First-principles data

According to r²SCAN with spin–orbit coupling, C17H11NO in Pc, No. 7 has a r2SCAN gap with the coupling of 1.83 eV.

At the DFT (r2SCAN) level, SrCu2GeS4 in I-42m, No. 121 shows an energy above hull of 48 meV/atom, a cohesive energy of 4.06 eV/atom and a density of 4.23 g/cm³. As measured, SrCu2GeS4 (trigonal) has a density of 4 g/cm³ (experimental density).